Computed values

Crystal, System, Theory, Remark, "Integrated IR absorption intensity per cell, polarised along the surface normal [km/mol]"
"NH₂/H-terminated Si(100)-(2×1) (one of each per dimer, all NH₂ on the same side of the dimer row)", "band of the Si-H stretch of SiH bonded to three Si (2 modes per cell) at the reacting site before the step N-H* + MoO2Cl2 → N-MoO2Cl* + HCl, 1.2 nm² cell", GGA-PBEsol, not checked against measurements, 35
Q³ α-cristobalite SiO₂(101) surface (4.9 SiOH nm⁻²), "band of the torsion of OH bonded to Mo (one mode per cell) at the reacting site after the step O-MoCl4* + H2O → O-MoCl3(OH)* + HCl (earlier: MoCl5 binds at O-H and loses Cl as HCl), 1.6 nm² cell", r²SCAN+rVV10, "not checked against measurements; the product may have lower forms; less sure, as it couples to atoms that were held", 61